gaseous SiHMe(OEt)2⁺, doublet, cation of: diethoxy(methyl)silane (DEMS)
functional: ωB97X-D3(BJ)
stockholder (Hirshfeld) charge on Si: 0.59 e
Hirshfeld partial charge on the terminal hydrogen bound to the central silicon: 0.00 e
Hirshfeld fragment charge of the CH3 ligand: 0.30 e
least positive Hirshfeld charge on one ethoxo ligand: 0.04 e
most positive Hirshfeld charge on one ethoxo ligand: 0.06 e
Hirshfeld ρ<sub>s</sub>(Si): 0.13

gaseous SiH2(NH2), name: amidodihydridosilicon
functional: ωB97X-D3(BJ)
stockholder (Hirshfeld) charge on Si: 0.22 e
Hirshfeld net atomic charge of each hydrogen atom bonded only to the central silicon atom: -0.07 e
Hirshfeld group charge q(NH2) of the amido ligand: -0.07 e
Hirshfeld ρ<sub>s</sub>(Si): 0.73
Hirshfeld spin population ρ<sub>spin</sub> of each single-atom H substituent on the central Si: 0.06
Hirshfeld spin population ρ<sub>s</sub>(amido): 0.15

gaseous Si(NH2)(OMe)3, name: aminotrimethoxysilane
functional: ωB97X-D3(BJ)
stockholder (Hirshfeld) charge on Si: 0.53 e
Hirshfeld group charge q(NH2) of the amido ligand: -0.08 e
Hirshfeld charge on each methoxy ligand: -0.15 e

gaseous SiMe, name: methylsilicon
functional: ωB97X-D3(BJ)
stockholder (Hirshfeld) charge on Si: 0.11 e
Hirshfeld fragment charge of the CH3 ligand: -0.11 e
Hirshfeld ρ<sub>s</sub>(Si): 0.90
methyl Hirshfeld spin population: 0.10

gaseous Si(nBu)Cl2⁺, singlet, cation of: butyldichlorosilicon
functional: ωB97X-D3(BJ)
stockholder (Hirshfeld) charge on Si: 0.54 e
Hirshfeld charge on the butyl ligand: 0.37 e
Hirshfeld charge q(Cl) per atom: 0.05 e